Simulation summary

RPBE//rev-vdW-DF2 run on the reaction CH3* → CH2* + H* on Ru(0001) precovered with 6.9 CH3 per nm², 1.02 nm² cell finished: activation energy from the adsorbed reactant = 0.70 eV, reverse activation barrier from the separately adsorbed products = 0.26 eV, ΔETS relative to the clean surface (gas-phase reference for both) = 0.71 eV
optB88-vdW//rev-vdW-DF2 run on MoO2I2* → MoO2I* + I* on Mo(110) (remark: the same calculation in rev-vdW-DF2 missed its lab check; it probably has a faster way to split) finished: activation energy from the adsorbed reactant = 0.29 eV, TS energy vs. gas-phase reactant = -5.85 eV